Computed values

| Formula | Space group | Case | Functional | Ionization energy [eV] |
|---|---|---|---|---|
| triclinic C20H12FeN8Pd(001) slab | P-1, no. 2 | outermost layer 2 H, subsurface N, from the bulk band edges | hybrid DFT (HSE06) | 5.78 |
| orthorhombic ordered CaSe0.8S0.2(010) slab | Immm, no. 71 | outermost layer Ca5Se4S, subsurface Ca5Se4S, from the bulk band edges | r2SCAN+rVV10 | 4.93 |